DFT results

DFT-r2SCAN gives CaMg3ScO4N (R3m) a cell volume per atom of 10.7 Å3/atom.

DFT-r2SCAN predicts that cubic Ir8ZnAl7 (Pm-3m, #221) has a ΔEf of -0.97 eV per atom.

r²SCAN+rVV10 predicts that CsSc2As2 (I4/mmm) has a ΔEf of -1.13 eV per atom.

DFT-r2SCAN predicts that the (2 2 1) surface plane of tetragonal ZrGa2Al (P4/mmm, #123) has an E_vac − EF of 4.15 eV.